aminated monoclinic HfO2(001), with 3.8 bridging NH2 and 3.8 bridging OH per nm², band of the scissor of NH2 bonded to two Hf (one mode per cell) at the reacting site before the step N-H* + SiMe3(NMe2) → N-SiMe3* + HNMe2, 1.1 nm² cell | r2SCAN+rVV10 (remark: such values missed their lab check in r2SCAN+rVV10) | harmonic vibrational wavenumber ν̃: 1558 cm⁻¹ | harmonic vibrational frequency upon H-to-D isotopic substitution: 1147 cm⁻¹